Computed values

Task: estimate the r2SCAN result for CaAuAs in P63/mmc, #194.
Answer: 1D u_rms(Ca) at 0 K 0.056 Å, 1D u_rms(Au) at 0 K 0.038 Å and 1D u_rms(As) at 0 K 0.046 Å

Q: What does r2SCAN give for AgRhS2 in P21/m, #11?
A: The 1D u_rms(Ag) at 0 K is 0.054 Å, the 1D u_rms(Rh) at 0 K is 0.032 Å and the 1D u_rms(S) at 0 K is 0.044 Å.

Task: estimate the r2SCAN+rVV10 result for Sr2CaMgSe4 in P2/m, #10.
Answer: 1D u_rms(Sr) at 0 K 0.043 Å, 1D u_rms(Ca) at 0 K 0.051 Å, 1D u_rms(Mg) at 0 K 0.069 Å and 1D u_rms(Se) at 0 K 0.044 Å

Task: estimate the r2SCAN+U result for AgCoO2 (silver cobaltite) in P63/mmc, #194.
Answer: 1D u_rms(Ag) at 0 K 0.036 Å, 1D u_rms(Co) at 0 K 0.032 Å and 1D u_rms(O) at 0 K 0.048 Å

Task: estimate the r2SCAN+rVV10 result for SrSnS2 in P21/c, #14.
Answer: 1D u_rms(Sr) at 0 K 0.046 Å, 1D u_rms(Sn) at 0 K 0.043 Å and 1D u_rms(S) at 0 K 0.055 Å

Task: estimate the r2SCAN result for InAlP2 in P-4m2, #115.
Answer: 1D u_rms(In) at 0 K 0.040 Å, 1D u_rms(Al) at 0 K 0.052 Å and 1D u_rms(P) at 0 K 0.048 Å

Task: estimate the r2SCAN result for MnNb3S6 in P6322.
Answer: 1D u_rms(Mn) at 0 K 0.048 Å, 1D u_rms(Nb) at 0 K 0.034 Å and 1D u_rms(S) at 0 K 0.046 Å

Q: What does r2SCAN+rVV10 give for Bi2SbSe3 in P-3m1, #164?
A: The 1D u_rms(Bi) at 0 K is 0.037 Å, the 1D u_rms(Sb) at 0 K is 0.044 Å and the 1D u_rms(Se) at 0 K is 0.045 Å.